First-principles data

SevenNet-0+D3(BJ) (machine-learned potential) gives ordered YSc1.5Al0.5N3 in #156 an enthalpy of formation of -1.82 eV/atom. DFT (PBE) predicts that NiAl3 in R-3m has an enthalpy of formation of -0.24 eV/atom. Measurements on NiAl3 (ε, Pnma) find a formation enthalpy of -152 kJ/mol (298 K). MACE-MPA-0 (machine-learned potential) gives Ba2GeSe2Te2 in #11 an enthalpy of formation of -1.25 eV/atom. WC gives Al3P2As in #44 (remark: doubtful: it includes the strain energy of another functional's geometry) an enthalpy of formation of -0.55 eV/atom. DFT (PBEsol) predicts that ordered ZnTe0.25Se0.25S0.5 in #111 has an enthalpy of formation of -0.63 eV/atom. DFT (PBEsol) gives zinc-blende BP (remark: doubtful: it includes the strain energy of another functional's geometry) an enthalpy of formation of -0.44 eV/atom. When BP (F-43m) is measured, the formation enthalpy is -27.6 kcal/mol (cubic, 298 K). DFT (LDA) gives TlGaSSe in #156 an enthalpy of formation of -0.38 eV/atom. DFT (r2SCAN) gives Al5Sb4As in I-4 (remark: doubtful: it includes the strain energy of another functional's geometry) an enthalpy of formation of -0.32 eV/atom. DFT (r2SCAN) gives TaV3Zr4C4N4 in #156 (remark: doubtful: it includes the strain energy of another functional's geometry) an enthalpy of formation of -0.74 eV/atom. rev-vdW-DF2 gives a 2D sheet of Ge2NI in #31 (number of layers: 1) an enthalpy of formation of 0.14 eV/atom. DFT (PBE) gives Sn4GeS3Te2 in R3m (remark: doubtful: it includes the strain energy of another functional's geometry) an enthalpy of formation of -0.29 eV/atom. SevenNet-l3i5 (machine-learned potential) predicts that Hg3Zn3Se5Te in P3m1 has an enthalpy of formation of -0.40 eV/atom. WC gives half-Heusler ScPdSb (remark: doubtful: it includes the strain energy of another functional's geometry) an enthalpy of formation of -1.06 eV/atom. rev-vdW-DF2 gives Mg2GeSiN4 in P21 (remark: doubtful: it includes the strain energy of another functional's geometry) an enthalpy of formation of -1.03 eV/atom. vdW-DF-C09 predicts that ordered Sr0.5Ca1.5ZnWO6 in #1 has an enthalpy of formation of -2.89 eV/atom. DFT (LDA) gives a 2D sheet of MoSeTe in #160 (number of layers: 1) (remark: doubtful: it includes the strain energy of another functional's geometry) an enthalpy of formation of -0.44 eV/atom. DFT (PBE) predicts that BaZrFe4P4 in C2/m has an enthalpy of formation of -0.66 eV/atom. DFT (PBEsol) predicts that chalcopyrite MgSnAs2 has an enthalpy of formation of -0.27 eV/atom. PBE+D3(BJ) predicts that In5Ga2Sb7 in #160 has an enthalpy of formation of -0.06 eV/atom. PET-OMat-S (machine-learned potential) predicts that Al5GaN4AsP in #143 has an enthalpy of formation of -0.75 eV/atom. DFT (r2SCAN) predicts that ZrTi3VN5 in #107 (remark: doubtful: it includes the strain energy of another functional's geometry) has an enthalpy of formation of -1.76 eV/atom. PW91 predicts that a 2D sheet of BiScInSbTe6 (remark: doubtful: it includes the strain energy of another functional's geometry) has an enthalpy of formation of -0.44 eV/atom. WC predicts that TiNbSi2 in #65 (remark: doubtful: it includes the strain energy of another functional's geometry) has an enthalpy of formation of -0.49 eV/atom. DFT (PBEsol) gives YLuNb2O8 in #1 (remark: doubtful: it includes the strain energy of another functional's geometry) an enthalpy of formation of -3.17 eV/atom.